| compound | system | theory | remark | result |
|---|---|---|---|---|
| adsorbate-free Co (0001) facet | Co atom (in C11H10Co2O5; bonded to 4 C, and to 4 Co of the surface) of the adsorbed product of the step CCTBA → CO* + C11H10Co2O5* (CCTBA dissociates at its Co-C bond), surface concentration Γ = 1.19 nm⁻² | r2SCAN on r2SCAN+rVV10 geometries | the product may have lower forms | Bader charge of Co (ground state) 0.41 e; Bader charge of Co (with the core hole, counting its charge) 0.28 e; local spin moment of Co (ground state) 0.35 μB; local spin moment of Co (with the core hole) 0.05 μB; adsorbate's gain of Bader electrons with the core hole (which overstates the charge transfer) 0.94 |
| a free-standing (100) film of 6 cation layers cut from polar orthorhombic (Pca21) ZrO2 | polar axis c, with 1 × (3 O replaced by 2 N) on each face per 26 Å² cell | LDA on r2SCAN+rVV10 geometries | not checked against measurements | magnitude of the difference between its faces' vacuum levels 0.00 eV |